First-principles data

formula; space group; functional; remark; formation enthalpy [eV per atom]
Co2Li11; I-43m; PBEsol; not the ground state; 0.24
Er4V4Al7; I4/mmm; PBE; -; -0.17
NbTi4N5; R-3m, rhombohedral; AM05; doubtful: it includes the strain energy of another functional's geometry; -1.91
Nd2HgSiO6; P4/mmm; MACE-MPA-0 (machine-learned potential); -; -2.18
ScAl2B5N8; Cm, monoclinic; LDA; doubtful: it includes the strain energy of another functional's geometry; -1.20
W3GeSi5; Cm, monoclinic; PET-MAD-S 1.6 (machine-learned potential); -; -0.22
PbZn2SSe2; P-3m1; revPBE; -; -0.38
PNbS4; P-6m2, hexagonal; PBE; doubtful: it includes the strain energy of another functional's geometry; -0.33